Computed values

| Crystal | Symmetry | Case | Method | Remark | Result |
|---|---|---|---|---|---|
| PH3 adsorbed on Ru(0001), with a full layer of H in fcc hollows | - | coverage 0.99 per nm², intact | vdW-DF2 | - | shortest P-Ru bond length between adsorbate and surface 2.38 Å |
| gaseous Se(SMe)2 | - | name: bis(methanethiolato)selenium | ωB97X-D3(BJ) | - | Se Hirshfeld charge 0.04 e; Hirshfeld charge on each methanethiolato ligand -0.02 e |
| cubic diamond (carbon) | - | substitutional La, N_defect = 1e20 cm^-3, charge state +1, free-carrier scattering omitted | HSE06 (partly with r2SCAN force constants) + T-matrix and Boltzmann transport | the same calculation in r2SCAN missed its lab check on dopants that give free carriers; from a small supercell, whose images affect the defect strongly | lattice thermal conductivity κL at room temperature for a boundary mean free path of 20 nm 58.7 W/mK; lattice thermal conductivity κL at room temperature for a boundary mean free path of 100 nm 143 W/mK; lattice thermal conductivity κL at room temperature for a boundary mean free path of 1000 nm 240 W/mK |
| Sn3Ti2 | No. 64 | at the r2SCAN equilibrium geometry, lattice constants ordered a < c < b | r2SCAN + spin-orbit coupling + Boltzmann transport with a constant mean free path | not checked against measurements | transverse orbital magnetoresistance Δρ/ρ at Bλ = 100 T nm (averaged over three axes) 3.1 %; transverse orbital magnetoresistance Δρ/ρ at Bλ = 1000 T nm (averaged over three axes) 82 %; longitudinal orbital MR (three-axis average, field × mean free path = 100 T nm) 1.6 %; longitudinal orbital MR (three-axis average, field × mean free path = 1000 T nm) 29 % |
| α-cristobalite SiO2(101) with 4.9 single silanols per nm² | - | N atom (in C6H18N3Zr; bonded to 2 C and Zr; one of 3 alike) of the adsorbed product of the step O-H* + Zr(NMe2)4 → O-Zr(NMe2)3* + HNMe2, coverage 0.61 per nm² | r2SCAN+rVV10 | the product may have lower forms | length of the shortest nitrogen–carbon bond 1.44 Å; longest N-C bond distance 1.45 Å; N–Zr bond length 2.05 Å; vertical distance above the highest heavy atom of the adsorbate-free surface 2.3 Å |
| zinc-blende gallium monoarsenide | - | H atom occupying an As lattice site, charge state -2, H relaxed off-center, resembling an interstitial–vacancy pair | r2SCAN meta-GGA | rough, as an atom is too loosely held to be harmonic | minimum principal value of the onsite force-constant tensor Φii of the hydrogen atom 0.9 eV/Å²; H self-force constant in the principal direction of intermediate stiffness 0.9 eV/Å²; largest eigenvalue of the on-site force-constant matrix of H 11.5 eV/Å² |
| amorphous HfO2 with 6.7 OH per nm² | - | reaction [C2H5O]* + HfI4 → I* + [C2H5O]HfI3 at a full inhibitor layer of ethanol (bound by EtOH + OH* → C2H5O* + H2O; 5.9 per nm²), less one molecule per cell,, 1.19 nm² cell | optB88-vdW//r2SCAN+rVV10 | not checked against measurements; in the adsorbed product the ligand only bridges to the surface; one patch of a glass that a learned potential made | reaction energy to the adsorbed products, relative to the separated reactants -1.45 eV |
| gas-phase dissociation RuMe(CO) → RuMe + CO | - | - | CCSD(T)//ωB97X-D3(BJ) | not checked against measurements; some of this molecule's thresholds have a large triples correction | bond dissociation energy (BDE) at 0 K 2.07 eV |